Calculated properties

Q: What does MACE-MPA-0 (machine-learned potential) give for RhMn4Li7O12 (C2)?
A: The lowest zone-center optical phonon frequency (negative if imaginary) is 72.77 cm⁻¹.

Q: What does PBE give for rock-salt HfC (Fm-3m) (+1% uniaxial strain along [001])?
A: The lowest zone-center optical phonon frequency (negative if imaginary) is 397.2 cm⁻¹.

Task: estimate the WC result for SiGe (Pmma) (biaxially strained by +2.4% in the (100) plane, cell otherwise fixed).
Answer: lowest zone-center optical phonon frequency (negative if imaginary) 105.2 cm⁻¹

Task: estimate the SevenNet-l3i5 (machine-learned potential) result for AuAgZn2 (Fm-3m) (+2.4% biaxial strain in the (001) plane, other dimensions held).
Answer: lowest zone-center optical phonon frequency (negative if imaginary) 66.89 cm⁻¹

Task: estimate the LDA result for TaSbO5 (Pm).
Answer: lowest zone-center optical phonon frequency (negative if imaginary) 69.94 cm⁻¹, orientationally averaged electronic relative permittivity εr,∞ 4.582 and direction-averaged n(0) 2.141

Task: estimate the MACE-MPA-0 (machine-learned potential) result for Zn2CdTe3 (P63mc).
Answer: lowest zone-center optical phonon frequency (negative if imaginary) 20.18 cm⁻¹

Q: What does MACE-MPA-0 (machine-learned potential) give for GaRbOSe (Pmm2)?
A: The lowest zone-center optical phonon frequency (negative if imaginary) is 44.46 cm⁻¹.

Task: estimate the MACE-MPA-0 (machine-learned potential) result for omeiite (OsAs2) (Pnnm) (+1.5% biaxial strain in the (010) plane).
Answer: lowest zone-center optical phonon frequency (negative if imaginary) 113.2 cm⁻¹

Task: estimate the PET-MAD-S 1.6 (machine-learned potential) result for SiGe7 (Amm2) ([010] axis strained uniaxially by +2%).
Answer: lowest zone-center optical phonon frequency (negative if imaginary) 61.54 cm⁻¹

Task: estimate the PBEsol result for TiSi (Cmmm) (+4.5% biaxial strain in the (010) plane).
Answer: lowest zone-center optical phonon frequency (negative if imaginary) 211.3 cm⁻¹

Q: What does MACE-MPA-0 (machine-learned potential) give for CdNa2Se2O6 (R-3m)?
A: The lowest zone-center optical phonon frequency (negative if imaginary) is -130.3 cm⁻¹.

Task: estimate the PBEsol result for a free-standing 2D crystal of MoTe2 (uniaxial ε = +4.8% along the shortest lattice translation).
Answer: lowest zone-center optical phonon frequency (negative if imaginary) 116.6 cm⁻¹

Q: What does MACE-MPA-0 (machine-learned potential) give for FeRuBi2O6 (R3)?
A: The lowest zone-center optical phonon frequency (negative if imaginary) is 75.32 cm⁻¹.

Task: estimate the r²SCAN result for GaAlBN3 (P3m1).
Answer: lowest zone-center optical phonon frequency (negative if imaginary) 146.5 cm⁻¹

Q: What does SevenNet-0+D3(BJ) (machine-learned potential) give for TaAs (I41md) (-2.25% biaxial strain parallel to (001))?
A: The lowest zone-center optical phonon frequency (negative if imaginary) is 86.63 cm⁻¹.

Task: estimate the r²SCAN result for AlGa3As4 (P3m1).
Answer: lowest zone-center optical phonon frequency (negative if imaginary) 54.14 cm⁻¹

Q: What does rigid-ion Morse (force field) give for SnGe2SiO8 (Cmm2)?
A: The lowest zone-center optical phonon frequency (negative if imaginary) is 133.1 cm⁻¹.

Q: What does PET-OMat-S (machine-learned potential) give for NiPtMn6N2 (P4/mmm)?
A: The lowest zone-center optical phonon frequency (negative if imaginary) is 90.64 cm⁻¹.

Q: What does PBE+D3(BJ) give for MoWO4 (P-6m2) ([1-100] axis strained uniaxially by +0.5%)?
A: The lowest zone-center optical phonon frequency (negative if imaginary) is 24.44 cm⁻¹.

Task: estimate the RPBE result for MoHfN2 (P-3m1).
Answer: lowest zone-center optical phonon frequency (negative if imaginary) 139.3 cm⁻¹

Q: What does PBE+D3(BJ) give for monoclinic InSe?
A: The lowest zone-center optical phonon frequency (negative if imaginary) is 50.55 cm⁻¹.

Q: What does SevenNet-0 (machine-learned potential) give for CdPbSe2 (R-3m)?
A: The lowest zone-center optical phonon frequency (negative if imaginary) is 24.31 cm⁻¹.

Task: estimate the PBEsol result for Al2InAs3 (Imm2).
Answer: lowest zone-center optical phonon frequency (negative if imaginary) 64.70 cm⁻¹

Task: estimate the SevenNet-l3i5+D3(BJ) (machine-learned potential) result for SbGa4PAs4 (Cm).
Answer: lowest zone-center optical phonon frequency (negative if imaginary) -26.77 cm⁻¹

Task: estimate the SevenNet-l3i5+D3(BJ) (machine-learned potential) result for GaInS3 (R3c) (-1.5% biaxial strain parallel to (0001)).
Answer: lowest zone-center optical phonon frequency (negative if imaginary) 48.01 cm⁻¹

Q: What does vdW-DF-C09 give for GeSe2 (P-3m1)?
A: The lowest zone-center optical phonon frequency (negative if imaginary) is 136.0 cm⁻¹.

Task: estimate the PET-OMAD-S (machine-learned potential) result for Bi3Sb2Te5 (R-3m).
Answer: lowest zone-center optical phonon frequency (negative if imaginary) 37.16 cm⁻¹

Q: What does PBE give for Zn2AgAl (F-43m)?
A: The lowest zone-center optical phonon frequency (negative if imaginary) is 89.75 cm⁻¹.

Task: estimate the PBE+D3(BJ) result for GaInSeTe (P-6m2).
Answer: lowest zone-center optical phonon frequency (negative if imaginary) 17.99 cm⁻¹

Q: What does PBEsol give for Al2CuIr (P4/mmm) (at p = 8 GPa)?
A: The lowest zone-center optical phonon frequency (negative if imaginary) is 135.0 cm⁻¹.

Q: What does PBEsol give for In2ZnNi (P-3m1)?
A: The lowest zone-center optical phonon frequency (negative if imaginary) is 100.9 cm⁻¹.

Task: estimate the PBE result for TaW2 (Fmmm) (+1.2% biaxial strain in the (001) plane).
Answer: lowest zone-center optical phonon frequency (negative if imaginary) 118.9 cm⁻¹